First-principles data

r2SCAN+rVV10 gives the reaction Zr* + 4 F* + HNMe2(g) → Zr vacancy + ZrF3(NMe2)(g) + HF(g) at a top Zr atom (originally bonded to already come out onto the surface, 6.4 Å from its site, and has 6 F) on fluorinated monoclinic ZrO2(-111), with 18.0 F per nm² (in a rebuilt form of the surface, 1.33 nm² cell) (remark: this method missed its lab check on which materials etch; the surface has many rebuilt forms, and lower ones may exist; the surface is metastable, as it has a lower form) a ΔE_rxn per atom removed (overall reaction) of 3.66 eV. CCSD(T)//ωB97X-D3(BJ) gives the gas-phase ion-pair formation e⁻ + NMe2Pr → (CH3)2NCH2CH2⁺ (rearranged) + CH3⁻ + e⁻ (parent molecule: N,N-dimethylpropylamine) (remark: not checked against measurements) a reaction threshold energy from thermochemistry at 0 K of 8.39 eV. r2SCAN+rVV10 gives the reaction SiHCl2* → SiCl2* + H* (decomposition of an adsorbed fragment; the group's H moves to a surface Si atom that is three or more bonds from its site, and its Si atom bonds to a surface Ge atom that is two bonds from its site) at the two atoms of one dimer (Si-SiHCl2 and Si-H) on otherwise clean pseudomorphic Si0.5Ge0.5(001)-2×1 on Si (−2.0% in-plane strain) (surface cell area 2.36 nm²) (remark: this method missed its lab check on barriers; a lower path may exist; one random arrangement of the alloy; the reference surface relaxed to a lower form) an activation energy barrier (Ea) of 1.82 eV and a reverse reaction barrier of 2.34 eV. r2SCAN ΔSCF on r2SCAN+rVV10 geometries gives a C atom (in C6H16N, which has no bond to the surface; bonded to 2 H, N and C; one of 3 alike) of reacted NEt3 (turned into C6H16N (with H from the slab, with no bond to the surface)) on TiN(111) slab capped by a complete O plane in place of the next N plane, with one O–H bond per three capping O atoms (surface coverage 1.08 nm⁻²) (remark: not checked against measurements; an idealized termination; other products may be lower) an initial-state part of the C 1s shift (relative to C bonded to 2 H, N and C in gaseous NEt3, after adding the adsorbate-free surface's work function) of 1.78 eV. r²SCAN gives an O atom (neighbours Ga at 1.84 Å (which has 3 O), Zn at 1.87 Å (4 O), Zn at 1.92 Å (4 O); 2.97 Å from the defect) at an O vacancy holding one H (charge -1; as H on metal; the missing O was bonded to 1 Ga and 3 Zn; nearest metals Ga at 1.7 Å, Zn at 1.8 Å, Zn at 2.1 Å, Ga at 3.7 Å and In at 3.7 Å) in low-density amorphous structure of InGaZnO4 at 4.75 grams per cubic centimetre (remark: such values missed their lab check; a learned potential made the glass; it may ionize in a larger cell; metals trap two of the electrons, and in HSE06 such forms are almost never as stable as charge +1) a NQCC C_Q for ¹⁷O of 4.98 MHz and an electric-field-gradient (EFG) asymmetry η of 0.39. PBEsol on r2SCAN+rVV10 geometries gives a perovskite cell of 4 SrTiO3 units with 1 of its titanium atoms replaced by silicon (P4/m, stress-free, axes apc ≤ bpc ≤ cpc) (remark: not checked against measurements) a ⟨Z*aa⟩ of Ti of 6.86 e, an average Z*bb(Ti) of 6.86 e, an average dynamical effective charge of titanium in the c direction of 6.78 e, a ⟨Z*aa⟩ of O of -3.01 e, an average Z*bb(O) of -3.01 e and an average dynamical effective charge of oxygen in the c direction of -2.99 e. PBEsol + Boltzmann transport gives cubic Al2Pd in No. 225 (remark: the same calculation in r2SCAN missed its lab check) an electron mean free path λ at 295 K, from the ρλ product and the phonon-limited resistivity of 13.0 nm and a current-weighted average mean free path of electrons at 295 K of 13.8 nm. PBE0-D3(BJ)//ωB97X-D3(BJ) gives the gas-phase ion-pair formation e⁻ + ZnMe(Me-amd) → Zn(Me-amd)⁺ + CH3⁻ + e⁻ (Me-amd: N,N'-dimethylacetamidinato) (remark: not checked against measurements) a reaction threshold energy from thermochemistry at 0 K of 9.69 eV. DD-r2SCAN gives O_i-H_i in diamond cubic Si in No. 227 (spin magnetic moments of 0 and 1 μB in charge states +1 and 0, respectively) (remark: one charge is never the lowest (negative U); such values missed their lab check) a vertical emission energy for radiative electron capture at charge state +1 of 0.20 eV, a vertical optical ionization energy, electron to the conduction band, initial charge state 0 of 0.35 eV, a vertical transition energy for radiative hole capture, initial charge state 0 of 0.80 eV and a vertical photoionization energy for hole emission from charge state +1 of 0.95 eV. ωB97M-V//ωB97X-D3(BJ) gives the gas-phase protolysis Ru(EtCp)(dmpd) + HCOOH → Ru(EtCp)(HCOO) + Hdmpd (Hdmpd: 2,4-dimethyl-1,3-pentadiene, dmpd: 2,4-dimethylpentadienyl) (remark: this method missed its lab check on activation energies; the saddle lies below the separated products; part of the path wasn't followed, so the barrier may be higher) a singlet TS enthalpy relative to isolated reactants (T = 298 K) of 65.1 kJ mol⁻¹. HISS gives N_O in amorphous In-Ga-Zn-O (In:Ga:Zn = 10:1:1) (host O site (original neighbors: Ga 1.83 Å, Zn 1.94 Å, In 2.13 Å), Fermi level: CBM, references: 1/2 N2, 1/2 O2) (remark: a learned potential made the glass; not checked against measurements, and a related check on crystals missed; a single hole may be bound too weakly; one site in one model; may include the glass's own relaxation) a formation energy in charge state 0 of 4.71 eV. PBE0-D3(BJ)//ωB97X-D3(BJ) gives the gas-phase dissociative ionization e⁻ + VI4 → VI3⁺ + I + 2 e⁻ (remark: not checked against measurements; includes a large, rough spin-orbit shift) a reaction threshold energy from thermochemistry at 0 K of 10.23 eV. optB86b-vdW predicts that the In2S3/In2S3 bilayer with α-In2Se3-type layers, octahedral sides outward and stacking sequence AcBbA BcCaB (stacking notation starts at the bottom, capitals mark anions) (remark: not checked against measurements; a layer's own planes slip at some shifts, so it may keep its form only by symmetry; sensitive to the choice of valence shells) has a spacing of the atomic planes bounding the van der Waals gap of 2.969 Å. r2SCAN-D4//ωB97X-D3(BJ) gives the gas-phase dissociative ionization e⁻ + Ru(allyl)Cl(CO) → Ru(allyl)(CO) + Cl⁺ + 2 e⁻ (remark: not checked against measurements) a reaction threshold energy from thermochemistry at 0 K of 17.19 eV. scalar-relativistic r2SCAN predicts that the krypton–technetium neutral-atom pair in isolation (lowest-energy state found, ratio of the interatomic potential to the unscreened nuclear repulsion) (remark: not checked against measurements) has a φ(r = 0.7 Å) of 0.0236, a φ(r = 0.8 Å) of 0.0169 and a φ(r = 0.9 Å) of 0.0122. B3LYP-D4/C-PCM with 12 explicit outer waters predicts that aqueous [Hg(NH2OH)(H2O)5]²⁺ (octahedral, singlet, ligand bound by 1 amine N, protonated at O on N; ligand, in any protonation state: hydroxylamine) has a mean Hg–N_amine distance of 2.242 Å, an average mercury–water bond length of 2.512 Å, a number of H-bonds donated to outer-shell waters of 11 and a no. of H-bonds accepted from outer H₂O of 4. rev-vdW-DF2 gives the reaction Ru(PhEt)(chd)* → Ru(chd)* + PhEt* on Ru(0001) (PhEt: ethylbenzene, chd: 1,3-cyclohexadiene) (remark: this method missed its lab check; the path may rise further; only an estimate, as no saddle converged) a transition-state energy relative to the adsorbed reactant of 1.44 eV and an ETS − E(gas-phase reactant) of -0.51 eV. r2SCAN+rVV10 gives the reaction O-H* + SiMe3(NMe2) → O-SiMe3* + HNMe2 (first ligand exchange) on monoclinic HfO2(-111) ALD starting surface with 2.3 terminal hydroxyls and 2.3 bridging hydroxyls (OH) per nm² (surface cell area 1.31 nm²) a zero-point energy correction to the adsorption energy before reaction of 0.00 eV. ωB97M-V//PBE0-D3(BJ) gives the gas-phase reaction Li(OEt) → LiH + MeCHO (remark: not checked against measurements) a heat of reaction at 298 K (ΔH, negative if exothermic) of 200.8 kJ mol⁻¹, a Gibbs free energy of reaction at 298 K and 1 bar of 159 kJ mol⁻¹, a Gibbs free energy of reaction at 500 K and 1 bar of 130 kJ mol⁻¹ and a Gibbs free energy of reaction at 700 K and 1 bar of 101 kJ mol⁻¹. ωB97M-V/SMD//B3LYP-D4 predicts that In-Sb bond breaking by H3PO4(aq) in InSb modeled as an InCl2(H2O)-SbH2 cluster (1 M etchant, 3 more waters treated explicitly, bond from the metal to the incoming group forms first) (remark: this method missed its lab check; the change with temperature is unreliable; the metal has fewer neighbors than in many solids, so may react far more easily than its film; the metal may hold too few waters; ωB97M-V's barriers on metals are below measured ones) has a free energy of activation ΔG_act (80 °C, max. rise from reactants or any prior minimum) of 105.9 kJ mol⁻¹, a common logarithm of the transition-state theory (TST) rate per bond per second in 1 molar etchant at 80 °C of -2.8, a free energy of activation ΔG_act (160 °C, max. rise from reactants or any prior minimum) of 124.1 kJ mol⁻¹ and a common logarithm of the transition-state theory (TST) rate per bond per second in 1 molar etchant at 160 °C of -2.0. ωB97M-V//ωB97X-D3(BJ) predicts that the bimolecular oxidative-addition reaction between Rh(CH2CHCH2)(CO)(g) and HI(g) producing RhH(CH2CHCH2)I(CO)(g) (remark: this method missed its lab check on transition metals' reaction enthalpies) has a heat of reaction ΔH at 298 K of -146.0 kJ mol⁻¹, a Gibbs free energy of reaction at 100 °C and 1 bar of -91.3 kJ mol⁻¹, a Gibbs free energy of reaction at 200 °C and 1 bar of -76.3 kJ mol⁻¹, a Gibbs free energy of reaction at 300 °C and 1 bar of -61.4 kJ mol⁻¹ and a Gibbs free energy of reaction at 400 °C and 1 bar of -46.6 kJ mol⁻¹. harmonic transition-state theory on optB88-vdW//rev-vdW-DF2 gives the reaction Rh(cod)(Cp)* → Rh(cyclo[CCHCHCHCH])(cod)* + H* on Rh(111) precovered with 3.8 NH per nm² (1.57 nm² cell, cod: 1,5-cyclooctadiene) (remark: the same calculation in rev-vdW-DF2 missed its lab check on clean surfaces' barriers; may be too fast, as any rise to the separated fragments isn't counted) a decadic logarithm of the forward rate coefficient in s⁻¹ at 200 °C of 11.1, a decadic logarithm of the forward rate coefficient in s⁻¹ at 300 °C of 11.4 and a decadic logarithm of the forward rate coefficient in s⁻¹ at 400 °C of 11.7. HSE06 on r2SCAN+rVV10 geometries predicts that tetragonal (P42/nmc) HfO2:Al with Al at a cation-site fraction of 12.5% and compensating V_O at an O-site fraction of 3.12% (on a (111) polar-phase template at -2% epitaxial strain, in its own energetically favored orientation, one Hf28Al4O62 quasirandom configuration) (remark: not checked against measurements; the tetragonal cell is distorted, and is tetragonal only on average) has a calculated bandgap (counting any defect levels) of 5.87 eV. PBEsol predicts that rutile TiO2 with 1 Mg for Ti and 1 O vacancy in 8 formula units (lowest arrangement found, (110) film at -2% biaxial strain, space group Cm, the ideal rutile cell's axes a ≤ b, single domain at 0 K and fixed strain) (remark: the same calculation in r2SCAN+rVV10 missed its lab check; for one orientation of the dopants; the cell is polar, so this may be a frozen ferroelectric's response; r2SCAN+rVV10 missed a lab check of how strain shifts anatase's soft mode; undoped rutile TiO2 comes out much too soft) has a polarisation response to a 1 MV/cm field normal to the film, in the more polarisable sense of 6.63 μC cm⁻² and a capacitive energy density at 1 MV/cm (E ⊥ film plane, softer bias direction) of 3.32 J/cm³. r²SCAN predicts that Te substituting for Cu at the Σ5 (210)[001] symmetric tilt grain boundary in fcc Cu (one Te atom per 0.14 nm² of boundary, pulled along its normal at 0 K with the lateral lattice held, 30-site bicrystal 3.6 Å across at its narrowest with boundaries 12 Å apart) (remark: a rearranged structure's, as it gave way in part first, so it may depend much on the loading steps) has a mean lateral stress (at the highest normal stress, tension positive) of 5.8 GPa and a shear stress on the boundary plane (at the highest normal stress) of 0.0 GPa. RPBE//rev-vdW-DF2 gives an adlayer of atomic O on Ni-terminated δ-Ni2Si(100) (axes b < a < c) (1.05 nm² cell) (remark: not checked against measurements; the surface itself rearranges; at best metastable in rev-vdW-DF2; may be far too high, as forms that rebuild the surface were set aside) an adlayer formation energy per adsorbate at 11.5/nm², with gas-phase O2 as the reference state of -2.00 eV and an adlayer formation energy per adsorbate at 15.3/nm², with gas-phase O2 as the reference state of -1.81 eV. optB88-vdW//rev-vdW-DF2 gives RuH2(PF3)2 on Al-terminated RuAl(100) (remark: the same calculation in rev-vdW-DF2 missed its lab check; some starts fell apart, so it may be short-lived) an E_f (vs. Ru(s), HF(g), PH3(g), H2(g)) of -7.18 eV. r2SCAN molecular dynamics predicts that the recoil ejection of GeCl from the surface of Ge(100)-(2×1):Cl with one Cl per dimer Ge atom (individual trajectory after a 6.496 eV surface-normal kick toward the vacuum on GeCl as a whole, linked to the slab by 3 Ge–Ge bonds, its Ge located 2.03 Å below the uppermost atom, 1.28 nm² cell at 0 K) has a Δz(GeCl, t = 168.67 fs) of 3.50 Å and a Δz(GeCl, t = 213.33 fs) of 4.03 Å. ωB97M-V/SMD//B3LYP-D4 predicts that the aqueous etch step in which HF and H3O⁺ together break the Si-O bond of the Ga-silicate cluster Si(OH)3-OGa(OH)2(H2O) (reactants plus 3 explicit H2O, preformed etchant complex conc. 1 M, associative mechanism, alt. to lowest path found) (remark: this method missed its lab check; the metal has fewer neighbors than in many solids, so may react far more easily than its film; the metal may hold too few waters; forms with a further bridge, which can be much lower, were left out) has a free energy of activation ΔG_act (25 °C, max. rise from reactants or any prior minimum) of 55.2 kJ mol⁻¹. B2GP-PLYP-D3(BJ)//ωB97X-D3(BJ) gives the gas-phase EI fragmentation pathway SbH2(SH) + e⁻ → [SbH2]⁺ + SH + 2e⁻ (remark: not checked against measurements) a reaction threshold energy from thermochemistry at 0 K of 11.08 eV. LDA gives Pca2₁ HfO2 with 18.8% Sm on cation sites, compensated by vacancies on 4.69% of O sites (unstressed, disorder represented by a single Hf26Sm6O61 quasirandom cell) (remark: not checked against measurements; the polar phase is strongly distorted) an a-axis length of 5.180 Å, a b-axis lattice constant of 5.076 Å and a c-axis lattice parameter of 5.095 Å. r2SCAN+rVV10 gives a W atom (bonded to 6 F, and to N of the surface) of intact adsorbed WF6 on β-Si3N4 (0001) facet functionalized with NH2 at 6.0/nm² and NH at 6.0/nm² (surface coverage 0.67 nm⁻²) a length of the shortest tungsten–fluorine bond of 1.86 Å, a largest bonded W–F distance of 1.89 Å, a d(W–N_surf) of 2.21 Å and a height relative to the topmost heavy atom of the surface before adsorption of 2.1 Å.